- lead zirconate titanate 50/50 [R3m, #160]: GW (G0W0 from r2SCAN) quasiparticle weight at valence top 0.76, quasiparticle weight at conduction bottom 0.75, computed band gap with spin-orbit coupling 4.12 eV, computed least direct gap with spin-orbit coupling 4.12 eV
- MgWF6 [R-3, #148]: GW (G0W0 from r2SCAN) quasiparticle weight at valence top 0.73, quasiparticle weight at conduction bottom 0.71